DFT results

Crystal; System; Method; Remark; V(r = 0.8 Å) [eV]; V(r = 0.9 Å) [eV]; V(r = 1 Å) [eV]; V(r = 1.1 Å) [eV]; V(r = 1.2 Å) [eV]; V(r = 1.3 Å) [eV]
single gas-phase pair of neutral Ru and Cs atoms; lowest state found, E(AB) − E(A) − E(B); scalar-relativistic r2SCAN; not checked against measurements; 667.0; 423.9; 272.2; 173.9; 111.8; 72.18